First-principles data

## zinc-blende CdTe [F-43m], -1% biaxial strain in the (110) plane
AM05+SOC results
CBM effective mass: 0.05 mₑ
measured: unstrained CdTe (cubic, F-43m): electron mass 0.096 m_e

## ZnTe [F-43m], +1% biaxial strain in the (001) plane
LDA results
calculated bandgap energy: 1.19 eV
measured: unstrained ZnTe (zinc blende, F-43m): band gap 2.25 eV